O-precovered Ru(0001) (0.25 ML, hcp sites, 2×2), surface O atom (bonded to Ru, and to Al of the adsorbate; 0.8 Å above the adsorbate-free surface's top heavy atom) beside reacted AlH3(NMe3) (split into C3H11AlN (on O and Ru) and H (on Ru)), coverage 0.99 per nm² by r2SCAN+rVV10 (remark: other products may be lower) -> bond length O-Ru 2.02 Å, bond length O-Al (to the adsorbate) 1.72 Å
clean (110) surface of molybdenum, O atom (bonded to Ru) of intact adsorbed RuO4, coverage 0.89 per nm² by r2SCAN+rVV10 (remark: partly dissociated, with a bond stretched by over 18%; at best metastable, as a reacted form is lower) -> bond length O-Ru 1.65 Å, height above the adsorbate-free surface's top heavy atom 4.3 Å
bare W(110), O atom (bonded to Ru) of intact adsorbed RuO4, coverage 0.88 per nm² by r2SCAN+rVV10 (remark: partly dissociated, with a bond stretched by over 18%; at best metastable, as a reacted form is lower) -> bond length O-Ru 1.64 Å, height above the adsorbate-free surface's top heavy atom 4.4 Å